Computed values

When cubic HfNi3 (No. 221) is calculated with HISS, the bulk modulus is 203 GPa.